Calculated properties

Within r2SCAN, a defect pair of an O vacancy and a H interstitial defect in A-type La2O3 (charge +1, at a 6-fold site of O, D3d symmetry) (remark: the H fills the vacancy) is found to have an average H–La bond length (6 bonds of the defect H, 70-site supercell, single k-point) of 2.811 Å and a total spin magnetic moment of 0 μ_B.